Computed values

| Formula | Space group | System | Functional | Remark | Result | experiment |
|---|---|---|---|---|---|---|
| rhombohedral NbTaLiKO6 | R3, rhombohedral | 2:2 superlattice | DFT (PBE) | doubtful: it includes the strain energy of another functional's geometry | ΔH_f -2.7 eV/atom | - |
| tungsten disulfide | - | atomically thin sheet, two monolayers stacked with a 180° twist, sulfur above tungsten | DFT (PBE) | - | calculated direct gap E_g,dir 1.901 eV | - |
| hexagonal Ni2FeMnGe2 | P-6m2, hexagonal | 2:2 superlattice | PET-OMat-S (machine-learned potential) | - | bulk elastic modulus 131 GPa | - |
| Cr2S2Se | - | atomically thin sheet, two monolayers stacked with a 180° twist, sulfur above chromium | PBE+D3(BJ) | - | workfunction 5.0 eV | - |
| tetragonal PbCdCs2Br6 | P4/mmm, tetragonal | 1:1 superlattice | PBEsol+D3 | - | effective mass of electrons 0.30 mₑ | - |
| trigonal MoVSSeTe2 | P3m1, trigonal | 1:1 superlattice | PBE+D3(BJ) | - | net magnetization 0.1 μ_B/atom | - |
| tetragonal ordered Ga0.5Al0.5P | P-4m2, tetragonal | - | DFT (PBEsol) | doubtful | effective mass of electrons 0.41 mₑ | - |
| orthorhombic WTaSiGe | Pmm2, orthorhombic | 2:2 superlattice | MACE-MPA-0 (machine-learned potential) | doubtful: it relaxed to a cell whose proportions differ from the given one's by over 8% | atomic volume 16 Å3/atom | - |
| Ni2In-type NiFeGe | - | - | DFT (PBE) | - | a-axis lattice constant 4.081 Å; unit-cell edge length c 5.103 Å; calculated density 8.444 g/cc; mean distance to the closest neighbouring atom 2.421 Å; avg. distance from Fe to its 14 NNs 2.661 Å | a = 4.016, c = 5.082 Å (MnGeNi type, hexagonal) |
| GaInSeTe | - | atomically thin sheet | optB88-vdW | doubtful | E_vac − E_CBM 4.5 eV | - |
| GeSb2Se4 | - | atomically thin sheet | HSE06 hybrid DFT | doubtful | E_vac − E_CBM 5.5 eV | - |
| orthorhombic Zr2TiHfN4 | Pmm2, orthorhombic | 2:2 superlattice | DFT (PBEsol) | - | ΔH_f -1.9 eV/atom | - |
| rhombohedral Ni2Pt2Co | R3m, rhombohedral | - | r2SCAN meta-GGA | - | net magnetization 0.8 μ_B/atom | - |
| monoclinic ZrSeTe | C2/m, monoclinic | - | DFT-LDA | - | electronic DOS in a window of about ±0.4 eV centered on the Fermi energy 0.249 states/eV per atom | - |
| EuGe2 | P6/mmm | - | DFT-LDA | doubtful | electronic DOS in a window of about ±0.4 eV centered on the Fermi energy 1.077 states/eV per atom; DOS spin polarization near E_F 62.25 % | - |
| trigonal SnZrS2SeTe | P3m1, trigonal | 1:1 superlattice | DFT-LDA | - | electronic DOS in a window of about ±0.4 eV centered on the Fermi energy 0.166 states/eV per atom | - |